Calculated properties

TPSS run on tetragonal Ga4NP2Sb [P-4m2] finished: formation energy per atom = -0.13 eV/atom
optB88-vdW run on orthorhombic intermetallic LaZnGa [Ima2] (remark: doubtful: it includes the strain energy of another functional's geometry) finished: formation energy per atom = -0.53 eV/atom
PBEsol run on WVCSi [Pmm2] finished: formation energy per atom = -0.12 eV/atom
r2SCAN run on monoclinic Mg4S2SeTe [Pm] finished: formation energy per atom = -1.44 eV/atom
PET-OMAD-S (machine-learned potential) run on AgInSnTe3Se [P1] finished: formation energy per atom = -0.21 eV/atom
LDA run on monoclinic As3I4SbTe4 [Cm] (remark: doubtful: it includes the strain energy of another functional's geometry) finished: formation energy per atom = -0.30 eV/atom
LDA run on cubic intermetallic YAgSn [F-43m] (remark: doubtful: it includes the strain energy of another functional's geometry) finished: formation energy per atom = -0.63 eV/atom
vdW-DF2 run on rhombohedral GeInS [R-3m] finished: formation energy per atom = -0.42 eV/atom